Simulation summary

Formula	Space group	Case	Method	Remark	Result
NiAl	Pm-3m, no. 221	argon at the aluminum position (Ar_Al)	RPBE	not checked against measurements	formation energy relative to that of Ar's most stable site (extreme Ni-rich limit, where a native defect costs no energy) 0.00 eV; formation energy relative to that of Ar's most stable site (extreme Al-rich limit, where a native defect costs no energy) 0.77 eV; formation energy relative to that of Ar's most stable site (chemical potentials midway between their two extremes) 0.00 eV
CuAl2	I4/mcm, no. 140	off-center substitutional Ar at the Cu site	PBEsol	not checked against measurements; a host atom left its site as it relaxed	formation energy relative to that of Ar's most stable site (extreme Cu-rich limit, where a native defect costs no energy) 2.53 eV; formation energy relative to that of Ar's most stable site (extreme Al-rich limit, where a native defect costs no energy) 1.20 eV; formation energy relative to that of Ar's most stable site (chemical potentials midway between their two extremes) 1.86 eV
CoSi	P213, no. 198	argon at the silicon position (Ar_Si)	RPBE	not checked against measurements; it's magnetic in only some functionals	formation energy relative to that of Ar's most stable site (extreme Co-rich limit, where a native defect costs no energy) 0.00 eV; formation energy relative to that of Ar's most stable site (extreme Si-rich limit, where a native defect costs no energy) 0.57 eV; formation energy relative to that of Ar's most stable site (chemical potentials midway between their two extremes) 0.00 eV